| Compound | Symmetry | Case | Functional | Remark | Result |
|---|---|---|---|---|---|
| monoclinic Ba3Sr3Bi2SbCl3 | Cm, no. 8 | - | PET-MAD-S 1.6 (machine-learned potential) | - | shear modulus (Hill average) 11.92 GPa; Young's modulus (Hill average) 30.29 GPa; highest zone-centre vibration of the computed cell 135.3 cm⁻¹; energy of mixing from BaSrSbCl and BaSrBiCl in the R3m structure 1.191 meV/atom; Poisson's ratio (Hill average) 0.271; longitudinal speed of sound in a polycrystal 2.826 km/s |
| (110)-oriented tetragonal Co2NiB surface | I-4, no. 82 | slab thickness = 11.8 Å | HISS | doubtful: the cells may differ in a second way, such as a distortion that only some of them made, so their differences needn't come from the stated change | density of states within about 0.2 eV of the Fermi level 0.144 states/eV per atom; spin polarisation near the Fermi level 55.53 % |
| Y6PSe3S2 | C2/m | - | HSE | - | density of states within about 0.4 eV of the Fermi level 0.318 states/eV per atom |
| orthorhombic V12Al3Ge | Pmmm, no. 47 | neutral missing vanadium atom (site 3 of 5), 32-site supercell, all Δμ = 0 relative to the elemental phases | r²SCAN | - | formation energy 2.66 eV |